Computed values

crystal	system	theory	remark	result
aqueous acid–base equilibrium [WO(H2PO4)2(OH)2(H2O)] ⇌ H⁺ + [WO2(H2PO4)2(OH)(H2O)]⁻	ligand, in any protonation state: phosphate	ωB97M-V/SMD//B3LYP-D4 with 12 explicit outer waters	this method missed its lab check; the method's mean absolute error on like measurements is 1.6 log units	ionisation constant pKa at 25 °C 1.4; standard Gibbs energy of reaction (Δ_rG°) at 25 °C 8.1 kJ/mol
acid dissociation [Ru(C2H3O2)2(H2O)4]⁺ ⇌ [Ru(C2H3O2)2(OH)(H2O)3] + H⁺ in water	ligand, in any protonation state: acetate	PBE0-D3(BJ)/SMD//B3LYP-D4 with 12 explicit outer waters	the same calculation in ωB97M-V/SMD missed its lab check; the method's mean absolute error on like measurements is 2.2 log units	ionisation constant pKa at 25 °C 2.6
the aqueous equilibrium [Pt(C2H4NO2)(H2O)2]⁺ ⇌ [Pt(C2H4NO2)(OH)(H2O)] + H⁺	ligand, in any protonation state: glycinate	ωB97M-V/SMD//B3LYP-D4 with 12 explicit outer waters plus a DLPNO-CCSD(T) correction found without them	the same calculation in ωB97M-V/SMD missed its lab check; the method's mean absolute error on like measurements is 1.9 log units	ionisation constant pKa at 25 °C 6.3
the aqueous equilibrium [Ge(C2H4NO2)2(OH)2] + H2O ⇌ [Ge(C2H4NO2)2(OH)3]⁻ + H⁺	ligand, in any protonation state: glycinate	ωB97M-V/C-PCM//B3LYP-D4 with no outer waters and a literature proton hydration energy	the same calculation in ωB97M-V/SMD missed its lab check	ionisation constant pKa at 25 °C 12.9
aqueous-phase deprotonation [Cu(C2H8N2)(H2O)3]²⁺ → [Cu(C2H8N2)(OH)(H2O)]⁺ + H⁺ + H2O	ligand, in any protonation state: ethylenediamine	PBE0-D3(BJ)/SMD//B3LYP-D4 with 12 explicit outer waters	the same calculation in ωB97M-V/SMD missed its lab check; the method's mean absolute error on like measurements is 2.2 log units	ionisation constant pKa at 25 °C 5.6
the aqueous equilibrium [Sc(C4H5O6)(H2O)6]²⁺ ⇌ [Sc(C4H4O6)(H2O)4]⁺ + 2 H2O + H⁺	ligand, in any protonation state: L-tartrate	LC-ωPBE-D3(BJ)/SMD//B3LYP-D4 with no outer waters and a literature proton hydration energy	the same calculation in ωB97M-V/SMD missed its lab check; the method's mean absolute error on like measurements is 4.1 log units	ionisation constant pKa at 25 °C -6.0
deprotonation of [Sc(NO3)(H2O)5]²⁺ in water to give [Sc(NO3)(OH)(H2O)4]⁺ and H⁺	ligand, in any protonation state: nitrate	PBE0-D3(BJ)/SMD//B3LYP-D4 with 12 explicit outer waters	the same calculation in ωB97M-V/SMD missed its lab check; the method's mean absolute error on like measurements is 2.2 log units; a species may have a lower form	ionisation constant pKa at 25 °C 4.0
[Cr(C4H4O6)(H2O)4]⁺ = [Cr(C4H3O6)(H2O)3] + H2O + H⁺ (aqueous)	ligand, in any protonation state: L-tartrate	r²SCAN-D4/SMD//B3LYP-D4 with no outer waters and a literature proton hydration energy	the same calculation in ωB97M-V/SMD missed its lab check; the method's mean absolute error on like measurements is 4.0 log units	ionisation constant pKa at 25 °C -2.0